Crystal, Space group, Case, Functional, Average volume per atom [A^3/atom]
CaMnAl2O6, P21, -, r2SCAN+U, 9.8
MgReN3, Aem2, -, r2SCAN, 17.6
Cr4GaC2As, P63/mmc, -, r2SCAN, 12.0
HfMnSn2, Cmmm, treated as non-magnetic, r2SCAN, 18.7
V3Co2NiSi3, Amm2, -, r2SCAN, 12.1
InZr3N5, Cmc21, -, r2SCAN, 12.9
Li2Mn2Te3, P-3m1, -, r2SCAN+rVV10, 27.0
Sn2Mo3O8, R3m, -, r2SCAN+rVV10, 14.7
CaRu2O5, Pnma, -, HSE06, 10.7
ScIn3S6, Pmm2, -, r2SCAN+rVV10, 23.4
CaMn2GeN4, Pc, -, r2SCAN, 11.3
VCo7, P-6m2, -, r2SCAN, 10.8